DFT results

BaZn2(AsO4)2 in No. 148, T/K = 600
functional: r2SCAN
cubic forces at classical thermal displacements percent of harmonic: 23
four phonon percent of heat carrying phonons scattering: 20
tunnelling percent of conductivity: 37